Crystal, Symmetry, experimental value, Functional, Remark, Bulk modulus [GPa]
MgTaPt2, P4/mmm, -, DFT (PBEsol), -, 176
Cu2ZnGeSe3Te, Cm, -, PET-OMat-S (machine-learned potential), -, 56
BaPt2Li4, I4/mmm, -, MACE-MPA-0 (machine-learned potential), doubtful: the cell is unstable against strain in DFT, 55
Mg2Ge2As3P, C2, -, PET-OMAD-S (machine-learned potential), -, 57
Ru2GeO, R3m, -, MACE-MPA-0 (machine-learned potential), doubtful: the cell is unstable against strain in DFT, 213
ordered Mg0.25Cd0.5Zn0.25Te, R3m, -, DFT (PBEsol), -, 41
IrPd5As, P4/mmm, -, DFT (PBEsol), -, 199
RbScMgBr6, P312, -, MACE-MPA-0 (machine-learned potential), -, 11
Y3TiN4, Cmmm, -, DFT (PBEsol), -, 194
Rb2CaMgAs2, P-4m2, -, PET-OMat-S (machine-learned potential), -, 22
Pb3Si4Ge7, R3m, -, DFT (PBEsol), -, 56
HfZr2MoN4, Pmmm, -, SevenNet-l3i5 (machine-learned potential), -, 277
Y2CuZnP2O2, P-4m2, -, MACE-MPA-0 (machine-learned potential), -, 106
TaNbMo, Imma, "TaNbMo (bcc, Im-3m): bulk modulus = 174 GPa (polycrystal, as laser-clad deposit, some gas porosity)", DFT (PBEsol), -, 220
NaTlSe2, P-6m2, -, MACE-MPA-0 (machine-learned potential), -, 22
RhPt2Zn, Cmmm, -, hybrid DFT (HSE06), -, 238
ZrAl2Si, I4/mmm, -, DFT (r2SCAN), -, 118
HgZn2S3, R3m, -, DFT-LDA, -, 74
AgBiF4, P4/mmm, -, DFT (PBEsol), -, 80
AuTlBr4, C2/m, -, rVV10, -, 18
Ti4Ru4C3N, I4mm, -, MACE-MPA-0 (machine-learned potential), -, 253
CaRh3SnGe, P-6m2, -, DFT (PBEsol), -, 138
ordered BeGe0.5Si0.5As2, I-4, -, SevenNet-l3i5 (machine-learned potential), -, 79
Lu2H2ClI3, P3m1, -, rVV10, -, 31